{"compound": "amorphous-phase InGaZnO4", "system": "Ga atom (bonded to 4 O; 2.79 Å from the defect) at interstitial H (charge -1; as a hydroxyl; nearest metals Zn at 2.4 Å, Zn at 2.5 Å, Zn at 2.6 Å, In at 2.6 Å and Ga at 2.8 Å)", "method": "r2SCAN meta-GGA", "remark": "such values missed their lab check; a learned potential made the glass; it may ionize in a larger cell; metals trap two of the electrons, and in HSE06 such forms are almost never as stable as charge +1", "⁷¹Ga QCC (C_Q) [MHz]": 14.0, "quadrupolar asymmetry parameter ηQ": 0.74}
{"compound": "alpha-quartz silicon(IV) oxide", "system": "Cu substituting for Si, spin magnetic moments of 3 and 2 μB in charge states 0 and -1, respectively", "method": "HSE06 hybrid DFT", "remark": "such barriers missed their lab check, and real ones can be far lower", "Marcus barrier for hole capture in charge state -1 [eV]": 0.29}